First-principles data

crystal	space group	case	theory	result
Co2Ag2Ir3	Cm	-1.6% biaxial strain in the (001) plane	HISS	calculated band gap 0.00 eV
Pd6SbTe2	I4mm	-	PET-OMat-S (machine-learned potential)	formation energy -0.38 eV per atom
Pb3CdSSe3	Immm	Imm2 chemical order, 42% hetero-pairs	GGA-PBEsol	energy relative to the Amm2 order -0.003 meV/atom
Fe2NiPt intermetallic	P4/mmm	-	EAM (force field)	volume 11.7 Å³ per atom